Crystal & Symmetry & System & Functional & Remark & Result & experiment \\
\hline
zinc blende boron nitride & - & interstitial H atom (H$_\text{i}$), charge -1, C3v symmetry, atom: the defect's H, with 1 B as neighbours & r2SCAN & - & largest eigenvalue of the on-site force-constant matrix (all other atoms held fixed) 24.7 eV/Å²; intermediate principal value of the onsite force-constant tensor Φ$_{ii}$ (all other atoms clamped) 13.1 eV/Å²; lowest eigenvalue of the single-atom Hessian (all other atoms frozen) 13.0 eV/Å²; harmonic ZPE(H) − ZPE(D) 113 meV & - \\
Hf$_{0.5}$Zr$_{0.5}$O$_{2}$ (polar orthorhombic Pca2₁) doped with Co on 3.12% of the cation sublattice and charge-balanced by vacancies on 1.56% of O sites & - & fully relaxed Zr$_{16}$Hf$_{15}$CoO$_{63}$ supercell, one special quasi-random structure & HSE06 & not checked against measurements & theoretical energy band gap (counting any defect levels) 4.45 eV & - \\
the gas-phase dissociative ionization e⁻ + Mo(CO)3(PH3) → Mo(CO)3⁺ + PH3 + 2 e⁻ & - & - & B2GP-PLYP-D3(BJ)//ωB97X-D3(BJ) & not checked against measurements & minimum energy thermochemically required for the reaction at 0 K 9.69 eV & - \\
wurtzite ZnO & P63mc & N on O's site next to N on O's site, charge +1, spin 1/2, about C1 symmetry, nucleus: Zn with 3 O at 1.92 to 1.93 Å and 1 N at 2.16 Å, 2.16 Å from the atom with the most spin & HSE06 & this charge is never the stable one; the isotropic part lacks core polarization & smallest-magnitude principal value of the ⁶⁷Zn hyperfine tensor 8.85 MHz; ⁶⁷Zn principal hyperfine coupling constant (intermediate in magnitude) 9.85 MHz; principal component of A(⁶⁷Zn) with the largest absolute value 15.2 MHz & - \\
a 4-atom Ag cluster on bare θ-TaN(0001), ending in Ta & - & lowest form found, unreacted with the surface & RPBE & the same calculation in r2SCAN+rVV10 missed its lab check & island binding energy per atom with respect to well-separated adatoms (> 0 if bound) -0.05 eV; reaction energy for cluster(N) → cluster(N−1) + isolated adatom, all adsorbed -0.08 eV; energy per atom relative to the bulk metal -0.52 eV; average binding energy per atom of the supported cluster, free-atom reference (positive = bound) 2.54 eV; fragmentation energy into adsorbed clusters of 2 and 2 atoms -0.07 eV & - \\
an O vacancy with added 2 F near the interface of amorphous HfO2 on amorphous InGa3Zn2O8 & - & 2.5 Å into the amorphous InGa3Zn2O8 from interface 1 & HSE06 & one site in one model & M$_{tot}$ (spin) for charge state 0 0.00 μB & - \\
gaseous LaHCl2 & - & - & PBE0-D3(BJ) & - & dipole moment of the molecule, μ 4.15 D; HOMO energy, E$_{HOMO}$ -7.22 eV; theoretical ε$_{LUMO}$ − ε$_{HOMO}$ 4.90 eV; zero-point correction 15.7 kJ/mol; absolute entropy at 298 K (standard state) 333 J/(mol K); strongest IR band position (harmonic) 1386 1/cm & - \\
wurtzite-structure Al$_{0.67}$Sc$_{0.33}$N containing 8.33 at.% zinc and 8.33 at.% hafnium relative to total cations & - & σ = 0, monodomain, single SQS configuration, Al$_{24}$Sc$_{16}$Hf$_{4}$Zn$_{4}$N$_{48}$ & LDA & not checked against measurements; functionals disagree widely & e33 piezoelectric coefficient 4.24 C m⁻² & - \\
reaction MoO$_{2}$(g) + e⁻ → MoO(g) + O⁻(g) & - & - & PBE0-D3(BJ)//ωB97X-D3(BJ) & not checked against measurements & minimum energy thermochemically required for the reaction at 0 K 4.79 eV & - \\
reaction cyclo[C(CH2CH3)(SiH2)CHCHCHCH]* → cyclo[C(CH2CH3)(SiH)CHCHCHCH]* + H* on Ni/Si-terminated NiSi(010) (axes b < a < c) & - & - & rev-vdW-DF2 & - & TS Si···H distance (bond cleavage) 1.78 Å; abs(ν$_{imag}$) at the TS, rigid slab 352 1/cm; net Bader charge of the adsorbate at the transition state -1.20 e; zero-point energy correction to the forward activation energy -0.05 eV & - \\
reaction RhOI⁺(g) → RhI⁺(g) + O(g) & - & - & ωB97M-V//ωB97X-D3(BJ) & not checked against measurements; unsure, as CCSD(T) disagrees; includes a large, rough spin-orbit shift; a ground state's spin is unsure & E$_{diss}$ at 0 K 2.56 eV & - \\
N vacancy close to the interface between SiO$_{2}$ and the underlying Si$_{3}$N$_{4}$ & - & z = 6.2 Å into a-Si$_{3}$N$_{4}$ (z = 0 at interface 2), bonding neighbors: 3 Si & TASK & one site in one model; the glass itself may hold the carrier; a nearby site is lower; a lower state of another sort isn't counted; includes a wider rearrangement of the stack; not converged with the cell's size; the same calculation in HSE06 missed its lab check & (+3/+1) charge transition level above the VBM of amorphous Si$_{3}$N$_{4}$ 0.13 eV & - \\
cyclo[CCHCHCHCH]_ad → CHCHCHCHC_ad on the (110) surface of W & - & - & rev-vdW-DF2 & not checked against measurements & ΔE of reaction with adsorbates at infinite separation -1.03 eV & - \\
surface reaction Si$_{3}$H$_{8}$(a) → SiH$_{3}$SiH$_{2}$(a) + SiH$_{3}$(a) over Si-terminated IrSi(011) (axes b < a < c) & - & - & harmonic transition-state theory on r2SCAN+rVV10//rev-vdW-DF2 & the same calculation in rev-vdW-DF2 missed its lab check on barriers; it probably has a faster way to split; only an estimate, as no saddle converged & log10 of the forward rate coefficient in s⁻¹ at 200 °C 13.0; log10 of the forward rate coefficient in s⁻¹ at 300 °C 13.0; log10 of the forward rate coefficient in s⁻¹ at 400 °C 12.7; base-10 logarithm of the reactive sticking coefficient at 300 °C 0.0 & - \\
alpha-alumina & - & interstitial H atom paired with O-site N (H$_\text{i}$–N$_\text{O}$), charge-state-specific ground-state geometry & HSEsol & not checked against measurements & P$_{min}$ (q = 0), lowest principal value of the elastic dipole tensor P$_{ij}$ (P > 0 for expansion) 2.7 eV; middle principal value of the elastic dipole tensor P$_{ij}$ at q = 0 (positive = expands the crystal) 5.4 eV; highest principal component of the elastic dipole tensor, P$_{max}$ (charge state 0, positive for expansion of the host) 8.9 eV & - \\
amorphous In-Ga-Zn oxide (In:Ga:Zn = 1:1:4) & - & Zn atom (bonded to 4 O; 3.69 Å from the defect) at an O vacancy holding two H (charge +2; as one H on metal and a hydroxyl; the missing O was bonded to 1 Ga and 2 Zn; nearest metals Ga at 1.8 Å, Zn at 1.9 Å, Zn at 2.9 Å, Ga at 3.3 Å and Zn at 3.4 Å) & LAK on r2SCAN geometries & such values missed their lab check; a learned potential made the glass; the sign means little, as η is near 1 & ⁶⁷Zn quadrupolar coupling constant C_Q 17.9 MHz & - \\
monoclinic ordered In$_{0.125}$Al$_{0.875}$N & Cm & Al-site As (AsAl), chemically ordered alloy, 2a site, 4 N neighbors, mean bond length 1.91 Å & r2SCAN with HSE06 band edges & a charge may not be stable; the host's gap may be too narrow & charge-state transition level (-/0) referenced to the VBM 4.15 eV; charge-state transition level (-/0) under the CBM 0.38 eV; charge-state transition level (2-/-) referenced to the VBM 4.37 eV; charge-state transition level (2-/-) under the CBM 0.16 eV & - \\
4H-SiC(000-1) with single-bilayer steps and hydrogen passivation everywhere but the reaction site & - & reaction SiH3* + H* → SiH2* + H2(g) (elimination from an adsorbed fragment; the group's H leaves with the other site's H) at an atom of a step's edge and the lower terrace's nearest (Si-SiH3 and C-H), surface cell area 2.62 nm² & r2SCAN+rVV10 & not checked against measurements & E$_{rxn}$ to fully separated products 0.86 eV; ΔE$_{rxn}$ (adsorbed products, before desorption) 0.82 eV; product desorption energy 0.04 eV & - \\
amorphous Si3N4 with 4.3 NH2 and 4.3 NH per nm² & - & reaction Mo(CO)6 → Mo(CO)5* + CO at a full inhibitor layer of pivalic acid (bound by tBuCOOH + NH2* → C5H9O2* + NH3; 3.4 per nm²), less one molecule per cell,, 1.16 nm² cell, gas at 10 Pa & transition-state theory on ωB97M-V//r2SCAN+rVV10 & not checked against measurements; its edge-sharing tetrahedra may be unusually reactive; one patch of a glass that a learned potential made; the slab has a lower form; with estimated vibrations & decadic logarithm of the rate coefficient in s⁻¹ for reaction out of the adsorbed state at 250 °C -2.6 & - \\
amorphous indium zinc oxide with an atomic In:Zn ratio of 1:3 & - & In atom (bonded to 6 O; to 4 O without the defect; 3.99 Å from the defect) at interstitial H (charge -1; as H on metal; nearest metals Zn at 1.7 Å, Zn at 1.7 Å, Zn at 2.6 Å, Zn at 2.6 Å and Zn at 2.7 Å) & HSE06 on r2SCAN geometries & such values missed their lab check, which had only other elements; a learned potential made the glass; usually not the lowest form at this charge; the sign means little, as η is near 1 & ¹¹⁵In nuclear quadrupole coupling constant (C_Q) -194 MHz & - \\
SiClOC(CH$_{3}$)(CHC(CH$_{3}$)(O))* → acac* + SiCl* on the Ru/Si-terminated (110) surface of CsCl-type RuSi & - & acac: acetylacetonate & r2SCAN+rVV10//rev-vdW-DF2 & the same calculation in rev-vdW-DF2 missed its lab check; no saddle was found on the path & energy of the highest point on the proposed path relative to the adsorbed reactant 0.69 eV & - \\
β-gallium oxide & C2/m & orientationally averaged & r2SCAN + Boltzmann transport (3- and 4-phonon and isotope scattering) & not checked against measurements & κ$_{ph}$ at T = 200 K 32.0 W/m-K; κ$_{ph}$ at T = 300 K 18.7 W/m-K; κ$_{ph}$ at T = 400 K 13.4 W/m-K; κ$_{ph}$ at T = 600 K 8.57 W/m-K & thermal conductivity 21 W/(m K) (β) \\
MoO2I adsorbed on Si-terminated hexagonal MoSi2(10-11) & - & - & rev-vdW-DF2 & this method missed its lab check on binding energies & harmonic Gibbs free energy of adsorption at 10 Pa and 200 °C -3.38 eV; harmonic Gibbs free energy of adsorption at 10 Pa and 300 °C -3.07 eV; harmonic Gibbs free energy of adsorption at 10 Pa and 400 °C -2.76 eV & - \\
a single Mo adatom on Cu(111) with Al in a quarter of its top layer & - & - & r2SCAN+rVV10 & this method missed its lab check on metal adatoms; the added element's arrangement is assumed & energy change on adsorbing an isolated atom on the surface (negative if bound) -2.625 eV & - \\